Computed values

formula  space group  system  functional  remark  result
Zn3Se2S  Cc  Cr substitutional on Zn (CrZn), site 4a at 0.02 0.42 0.01  r2SCAN with HSE06 band edges  -  zero-phonon line for electron capture in charge state +1 1.76 eV; relaxation energy for electron capture in charge state +1 0.31 eV; average phonon energy for electron capture in charge state +1 28 meV; S (Huang–Rhys, lower bound) for e⁻ capture at q = +1 11.3; classical electron capture barrier for charge state +1 1.68 eV; free-to-bound emission peak (radiative electron capture, initial q = +1) 1.45 eV
V2MgAg2BaO8  P-3  H interstitial (H(i))  r2SCAN with HSE06 band edges  -  no-phonon line energy for hole trapping by the defect in charge state 0 2.95 eV; Franck-Condon shift dFC for capture of a hole by a center of charge 0 0.96 eV; mean energy of the phonons coupled to hole capture by a centre of charge 0 68 meV; lower limit of the Huang-Rhys parameter for hole capture at q = 0 14.0; classical barrier ΔEb for non-radiative hole capture in the 0 charge state 1.04 eV; photoluminescence peak energy for radiative recombination of a valence-band hole with the defect in charge state 0 1.99 eV
SnBeCu2S4  I-42m  Sb substitutional on Sn (SbSn)  r2SCAN with HSE06 band edges  -  zero-phonon line for electron capture in charge state +1 0.71 eV; relaxation energy for electron capture in charge state +1 0.23 eV; average phonon energy for electron capture in charge state +1 40 meV; S (Huang–Rhys, lower bound) for e⁻ capture at q = +1 5.7; classical electron capture barrier for charge state +1 0.26 eV; free-to-bound emission peak (radiative electron capture, initial q = +1) 0.49 eV
Cd5TeS4  I-4m2  S-on-Cd antisite (SCd), site 4e at 0 0 0.19  r2SCAN+rVV10 with HSE06 band edges  -  no-phonon line energy for hole trapping by the defect in charge state -2 1.13 eV; Franck-Condon shift dFC for capture of a hole by a center of charge -2 0.25 eV; mean energy of the phonons coupled to hole capture by a centre of charge -2 21 meV; lower limit of the Huang-Rhys parameter for hole capture at q = -2 11.6; classical barrier ΔEb for non-radiative hole capture in the -2 charge state 0.80 eV; photoluminescence peak energy for radiative recombination of a valence-band hole with the defect in charge state -2 0.89 eV
BiMgSr2Sb  Cmc2_1  O substitutional on Sb (OSb)  r2SCAN+rVV10 with HSE06 band edges  -  no-phonon line energy for hole trapping by the defect in charge state 0 0.69 eV; Franck-Condon shift dFC for capture of a hole by a center of charge 0 0.47 eV
ScLu3O6  R-3  Cl substitutional on O (ClO), site 18f at 0.03 0.21 0.4  r2SCAN with HSE06 band edges  -  no-phonon line energy for hole trapping by the defect in charge state 0 4.97 eV; Franck-Condon shift dFC for capture of a hole by a center of charge 0 1.11 eV; mean energy of the phonons coupled to hole capture by a centre of charge 0 51 meV; lower limit of the Huang-Rhys parameter for hole capture at q = 0 21.6; classical barrier ΔEb for non-radiative hole capture in the 0 charge state 3.34 eV; photoluminescence peak energy for radiative recombination of a valence-band hole with the defect in charge state 0 3.86 eV
ZnBa2Si2O7  C2/c  K substitutional on Ba (KBa)  r2SCAN with HSE06 band edges  further charges may be stable  zero-phonon line for electron capture in charge state 0 4.67 eV; relaxation energy for electron capture in charge state 0 1.05 eV; average phonon energy for electron capture in charge state 0 68 meV; S (Huang–Rhys, lower bound) for e⁻ capture at q = 0 15.6; classical electron capture barrier for charge state 0 3.10 eV; free-to-bound emission peak (radiative electron capture, initial q = 0) 3.61 eV
Zn3P2S8  P-4n2  Al substitutional on Zn (AlZn), site 4h at 0 0.5 0.02  r2SCAN with HSE06 band edges  -  no-phonon line energy for hole trapping by the defect in charge state -1 2.24 eV; Franck-Condon shift dFC for capture of a hole by a center of charge -1 1.18 eV; mean energy of the phonons coupled to hole capture by a centre of charge -1 22 meV; classical barrier ΔEb for non-radiative hole capture in the -1 charge state 0.24 eV; photoluminescence peak energy for radiative recombination of a valence-band hole with the defect in charge state -1 1.06 eV; PL FWHM (300 K, hole capture, initial charge -1) 0.60 eV
ScBa2O3F  I4mm  Ba-on-Sc antisite (BaSc)  r2SCAN with HSE06 band edges  further charges may be stable  zero-phonon line for electron capture in charge state 0 3.68 eV; relaxation energy for electron capture in charge state 0 0.72 eV; average phonon energy for electron capture in charge state 0 48 meV; S (Huang–Rhys, lower bound) for e⁻ capture at q = 0 15.2; classical electron capture barrier for charge state 0 3.05 eV; free-to-bound emission peak (radiative electron capture, initial q = 0) 2.96 eV
Ba5Sb4  Cmce  C on Sb's site, site 8f at 0 0.11 0.61  r2SCAN+rVV10 with HSE06 band edges  -  no-phonon line energy for hole trapping by the defect in charge state -1 0.45 eV; Franck-Condon shift dFC for capture of a hole by a center of charge -1 0.21 eV; mean energy of the phonons coupled to hole capture by a centre of charge -1 25 meV; lower limit of the Huang-Rhys parameter for hole capture at q = -1 8.2; classical barrier ΔEb for non-radiative hole capture in the -1 charge state 0.07 eV
RbZn2HP2O8  P-1  vanadium substitutional on Zn, site 2i at 0.31 0.39 0.89  r2SCAN with HSE06 band edges  -  no-phonon line energy for hole trapping by the defect in charge state 0 3.98 eV; Franck-Condon shift dFC for capture of a hole by a center of charge 0 1.48 eV; mean energy of the phonons coupled to hole capture by a centre of charge 0 86 meV; lower limit of the Huang-Rhys parameter for hole capture at q = 0 17.2; classical barrier ΔEb for non-radiative hole capture in the 0 charge state 1.05 eV; photoluminescence peak energy for radiative recombination of a valence-band hole with the defect in charge state 0 2.50 eV
MoCaSr2O6  P2_1/c  F substitutional on O (FO), site 4e at 0.36 0.23 0.05  r2SCAN with HSE06 band edges  further charges may be stable  no-phonon line energy for hole trapping by the defect in charge state 0 3.04 eV; Franck-Condon shift dFC for capture of a hole by a center of charge 0 0.89 eV; mean energy of the phonons coupled to hole capture by a centre of charge 0 79 meV; lower limit of the Huang-Rhys parameter for hole capture at q = 0 11.3; classical barrier ΔEb for non-radiative hole capture in the 0 charge state 1.30 eV; photoluminescence peak energy for radiative recombination of a valence-band hole with the defect in charge state 0 2.15 eV